First-principles data

According to r²SCAN, tetragonal V₇Co in No. 139 has a reflectance (λ = 450 nm) of 53 %, a reflectance (λ = 550 nm) of 60 %, a reflectance (λ = 633 nm) of 65 % and a reflectance (λ = 650 nm) of 65 %.
According to r²SCAN, orthorhombic La₂Mg₃In₄ in No. 64 has a reflectance (λ = 450 nm) of 58 %, a reflectance (λ = 550 nm) of 62 %, a reflectance (λ = 633 nm) of 64 % and a reflectance (λ = 650 nm) of 64 %.
According to r²SCAN, monoclinic SrAu₃Si₂ in No. 12 has a reflectance (λ = 450 nm) of 50 %, a reflectance (λ = 550 nm) of 52 %, a reflectance (λ = 633 nm) of 57 % and a reflectance (λ = 650 nm) of 58 %.
According to r²SCAN, Au4AlP10 in R3m has a reflectance (λ = 450 nm) of 42 %, a reflectance (λ = 550 nm) of 40 %, a reflectance (λ = 633 nm) of 37 % and a reflectance (λ = 650 nm) of 38 %.
At the r²SCAN level, cubic ScTaRuIr in No. 216 shows a reflectance (λ = 450 nm) of 47 %, a reflectance (λ = 550 nm) of 46 %, a reflectance (λ = 633 nm) of 47 % and a reflectance (λ = 650 nm) of 47 %.
At the r²SCAN level, tetragonal Ti₃Zn₅ in No. 139 shows a reflectance (λ = 450 nm) of 49 %, a reflectance (λ = 550 nm) of 54 %, a reflectance (λ = 633 nm) of 54 % and a reflectance (λ = 650 nm) of 54 %.
According to r²SCAN, TiMnIr2 in P4/mmm has a reflectance (λ = 450 nm) of 61 %, a reflectance (λ = 550 nm) of 60 %, a reflectance (λ = 633 nm) of 58 % and a reflectance (λ = 650 nm) of 58 %.
At the r²SCAN level, Pt2RhSb in Cmmm shows a reflectance (λ = 450 nm) of 60 %, a reflectance (λ = 550 nm) of 62 %, a reflectance (λ = 633 nm) of 59 % and a reflectance (λ = 650 nm) of 59 %.
At the r²SCAN level, rhombohedral CoAuTe₂ in No. 166 shows a reflectance (λ = 450 nm) of 38 %, a reflectance (λ = 550 nm) of 41 %, a reflectance (λ = 633 nm) of 43 % and a reflectance (λ = 650 nm) of 43 %.
At the r²SCAN level, orthorhombic Mg₅Ag₆Al in No. 71 shows a reflectance (λ = 450 nm) of 78 %, a reflectance (λ = 550 nm) of 70 %, a reflectance (λ = 633 nm) of 61 % and a reflectance (λ = 650 nm) of 59 %.
At the r²SCAN level, tetragonal La₂Rh₃GeSi₄ in No. 115 shows a reflectance (λ = 450 nm) of 46 %, a reflectance (λ = 550 nm) of 46 %, a reflectance (λ = 633 nm) of 52 % and a reflectance (λ = 650 nm) of 55 %.
According to r²SCAN, tetragonal MgPt₂Zn in No. 123 has a reflectance (λ = 450 nm) of 53 %, a reflectance (λ = 550 nm) of 59 %, a reflectance (λ = 633 nm) of 61 % and a reflectance (λ = 650 nm) of 62 %.